crystal, space group, functional, DD-r2SCANH minimum direct gap minus fundamental gap [eV]
tetragonal RbAg₂AsS₄, "I4̄2m, no. 121", DD-r2SCANH with spin-orbit coupling, 0.42